Computed values

Formula; Symmetry; Method; Energy of mixing from GaN and BN in the F-43m structure [meV/atom]
GaB3N4; P-43m, No. 215; RPA@r2SCAN; 353.2